DFT results

r²SCAN predicts that ordered Cd0.25Zn0.75Te (space group P-4m2, tetragonal) has a lattice constant a of 4.390 Å and a lattice constant c of 12.51 Å.

MS0 predicts that the Cu2SiS3 (010) surface (space group Imm2, orthorhombic) (10.8 Å film) (remark: doubtful: it includes the strain energy of another functional's geometry) has a surface energy of 0.2 J/m2.

vdW-DF3-opt2 predicts that the CaZn4Al2 (101) surface (space group I4/mmm, tetragonal) (12.3 Å film) (remark: doubtful: it includes the strain energy of another functional's geometry) has a surface energy of 0.9 J/m2.

HSE predicts that Na3Ca2TaO6 (space group Fddd, orthorhombic) has a theoretical widest gap near the Fermi level of 5.899 eV and a theoretical gap between filled and empty levels of 5.899 eV.

HSEsol gives a neutral vacant nitrogen site (VN) (site 1 of 4) in Ta3W3C2N4 (space group P3m1, trigonal) (48-atom cell) a density of states within about 0.4 eV of the Fermi level of 0.177 states/eV per atom.

r²SCAN predicts that the ScPd4As2 (001) surface (space group P4_2/mnm, tetragonal) (4.0 Å film) has a surface energy of 1.2 J/m2.

r²SCAN gives the (010) surface of MgBi2O4 (space group C2/m) (5.0 Å film) a surface energy of 1.0 J/m2.

GGA-PBEsol predicts that the (11-20) surface of IrO3 (space group R-3c) (12.0 Å film) has a surface energy of 0.9 J/m2.

GGA-PBEsol predicts that silicon at the carbon position (SiC) in HfTaCN (space group P3m1, trigonal) (1 in 9) has a substitution energy of 4.2 eV.

HSE gives hafnium at the yttrium position (HfY) in a sheet of Y2CI2 (1 in 14) (remark: doubtful) a net spin moment of the cell of 0.500 μB and a largest spin moment on one atom of 0.030 μB.

GGA-PBEsol predicts that arsenic at the selenium position (AsSe) (site 1 of 2) in a sheet of ZrSe2I2 (1 in 12) has an ionization potential of 5.2 eV.

r²SCAN predicts that iron at the vanadium position (Fe_V) in Nb2VW (space group P4/mmm, tetragonal) (1 in 8) (remark: not the ground state; doubtful) has a density of states within about 0.4 eV of the Fermi level of 1.098 states/eV per atom.

r²SCAN predicts that the Hf3BSe3 (010) surface (space group P2_1/m, monoclinic) (3.6 Å film) has an ionization potential of 4.2 eV.

HSE predicts that Sb substituting for Sc (8-fold site) in Sc5Ge3 (space group P63/mcm) (1 in 20) has a substitution energy of 2.5 eV.

DD-RSH-CAM gives antimony at the bismuth position (SbBi) in UBi2O6 (space group P-3m1, trigonal) (1 in 8) a theoretical widest gap near the Fermi level of 3.125 eV and a theoretical gap between filled and empty levels of 3.125 eV.

PET-OMat-S (machine-learned potential) predicts that HfNi2Si2 (space group P4/nmm, tetragonal) has a bulk modulus of 171 GPa.